A Ga atom (in CH3Ga; bonded to C, and to 2 N of the surface) of reacted GaMe3 (split into CH3Ga (on N) and 2 × CH3 (on Si)) on bare β-Si3N4(10-10) (coverage 0.76 per nm²) was studied in HSE06 ΔSCF on r2SCAN+rVV10 geometries (remark: not checked against measurements; other products may be lower), where its ΔBE(Ga 2p3/2) relative to Ga bonded to 3 C in GaMe3(g) equals 0.75 eV.
A surface Ga atom (bonded to 3 As, and to Cl of the adsorbate; 0.4 Å below the adsorbate-free surface's top heavy atom) beside reacted SiH2Cl2 (split into ClH2Si (on As) and Cl (on Ga)) on bare In0.5Ga0.5As(110) surface (surface coverage 0.69 nm⁻²) was studied in HSE06 ΔSCF on r2SCAN+rVV10 geometries (remark: its lab check passed, but had no case like this; the alloy is an ordered stand-in; other products may be lower), where its Ga 2p3/2 relative binding energy (substrate line set to zero) equals 0.12 eV.
Within HSE06 ΔSCF on r2SCAN+rVV10 geometries, a Ga atom (in C2H6Ga; bonded to 2 C, and to Br of the surface) of reacted GaMe3 (split into C2H6BrGa (with Br from the slab, with no bond to the surface) and CH3 (on Si)) on (2×1)-reconstructed Si(100) surface with each dimer atom capped by one Br (surface coverage 0.85 nm⁻²) (remark: not checked against measurements; other products may be lower) is found to have a ΔBE(Ga 2p3/2) relative to Ga bonded to 3 C in GaMe3(g) of -0.10 eV.
A surface Ga atom (bonded to 3 N, and to C of the adsorbate; 1.7 Å below the adsorbate-free surface's top heavy atom) beside reacted CO (turned into CH2NO (with NH2 from the slab, on Ga)) on GaN (10-10) face with all top gallium sites singly occupied by NH2 and all top nitrogen sites singly occupied by hydrogen (surface coverage 1.01 nm⁻²) was studied in HSE06 ΔSCF on r2SCAN+rVV10 geometries (remark: its lab check passed, but had no case like this; other products may be lower), where its Ga 2p3/2 relative binding energy (substrate line set to zero) equals 0.11 eV.
Within HSE06 ΔSCF on r2SCAN+rVV10 geometries, a surface Ga atom (bonded to 3 O, and to Cl of the adsorbate; level with the adsorbate-free surface's top heavy atom) beside reacted Cl2 (split into Cl (on O) and Cl (on Ga)) on clean (010) surface of β-Ga2O3 (surface coverage 0.73 nm⁻²) (remark: its lab check passed, but had no case like this; the surface is metastable, as it has a lower form; other products may be lower) is found to have a Ga 2p3/2 relative binding energy (substrate line set to zero) of 1.06 eV.
Within r2SCAN ΔSCF on r2SCAN+rVV10 geometries, a Ga atom (in C2H6Ga; bonded to 2 C, and to Ge of the surface) of reacted GaMe3 (split into C2H6Ga (on Ge) and CH3 (on Ge)) on (2×1)-reconstructed Ge(100) surface with each dimer atom capped by one H (surface coverage 0.78 nm⁻²) (remark: not checked against measurements; other products may be lower) is found to have a ΔBE(Ga 2p3/2) relative to Ga bonded to 3 C in GaMe3(g) of -1.23 eV, an initial-state Ga 2p3/2 binding energy shift vs. Ga bonded to 3 C in gas-phase GaMe3 of 0.96 eV and a ΔEFS, final-state Ga 2p3/2 shift relative to Ga with 3 C neighbors in free Ga(CH3)3 of -2.19 eV.